DFT results

Formula; Case; Method; Remark; Result
Si at the Σ3 (112)[1-10] coherent twin boundary in bcc Mo; Mo-site substitution, solute areal density 8.22 nm⁻²; LAK + Landauer transport; "the same calculation in r2SCAN missed its lab check on pure metals' clean boundaries; may not be converged"; "change in specific resistance relative to the clean grain boundary 0.702 fΩ m²; area-normalized resistance 1.38 fΩ m²; R̄ 61.4 %; Landauer conductance divided by cross-sectional area 0.4453 ×10¹⁵ S/m²"
interstitial C at the asymmetric 53° grain boundary (12 -10 -2 3)/(-4 -6 10 13) in hcp Ru; site ranked 24 of 123 from the most stable by a learned potential, 0.77 solute atoms per nm²; LAK + Landauer transport; the same calculation in r2SCAN missed its lab check on pure metals' clean boundaries; "change in specific resistance relative to the clean grain boundary 0.020 fΩ m²; area-normalized resistance 0.815 fΩ m²; mean backscattering probability for electrons from the (12 -10 -2 3) grain 52.9 %; mean backscattering probability for electrons from the (-4 -6 10 13) grain 60.0 %; Landauer conductance divided by cross-sectional area 0.6922 ×10¹⁵ S/m²"
interstitial O at the asymmetric 35.4° grain boundary (1 -4 1)/(-11 -4 5) (Σ27) in fcc Cu; site ranked 3 of 91 from the most stable by a learned potential, 1.23 solute atoms per nm²; r²SCAN + Landauer transport; this method missed its lab check on pure metals' clean boundaries; "change in specific resistance relative to the clean grain boundary 0.154 fΩ m²; area-normalized resistance 0.321 fΩ m²; R̄ 26.6 %; Landauer conductance divided by cross-sectional area 0.8297 ×10¹⁵ S/m²"